| formula | case | method | remark | activation energy Ea referenced to the path's starting point [eV] | transition state energy ETS referenced to the free reactants [eV] |
|---|---|---|---|---|---|
| α-quartz SiO2(0001) with 9.7 F per nm² | etch step (*O)2SiF2 + HF(g) + NH3(g) → (*O)SiF3 + *OH + NH3(g) (HF breaking the Si-O back bond, with NH3 as the proton's relay), 1.44 nm² cell | RPBE//r2SCAN+rVV10 | r2SCAN+rVV10 missed its lab check on barriers; a barrierless path may exist; a higher saddle may lie on the way; the saddle covers only a later part of the step | 0.11 | 0.25 |